Simulation summary

When the (N_O–C_O) defect complex in monoclinic ZrO₂ (#14) (charge +1, at a 3-fold site of O, C1 symmetry) is calculated with PBEsol at r2SCAN's lattice, the d(C–N) at the defect is 1.279 Å.
When a C atom (in C12H29N3Ta; bonded to N and 3 C) of the adsorbed product of the step O-H* + Ta(NtBu)(NEt2)3 → O-Ta(NtBu)(NEt2)2* + HNEt2 on hydroxyl-terminated hexagonal La₂O₃(0001) with a surface OH density of 10.0 nm⁻² (coverage 0.83 per nm²) is calculated with r2SCAN+rVV10 (remark: one of several forms of this termination; the surface is metastable, as it has a lower form; the product may have lower forms), the bond length d(C-N) is 1.43 Å, the carbon–carbon bond length is 1.54 Å and the vertical offset Δz from the highest non-H atom of the pre-adsorption surface is 3.2 Å.
When the (Mg_B–C_B) defect complex in hexagonal BN (at the measured lattice, charge +1, C1 symmetry) is calculated with RPBE, the smallest bond length r(C–N) at the defect centre is 1.312 Å.